tetragonal intermetallic FeRhAl2 (P4/mmm) | DFT (PBEsol) (remark: without LO-TO splitting) | ω_max(Γ): 395 1/cm
tetragonal calcium ruthenium phosphide (CaRu2P2) (I4/mmm) | PET-OMat-S (machine-learned potential) (remark: without LO-TO splitting) | ω_max(Γ): 360 1/cm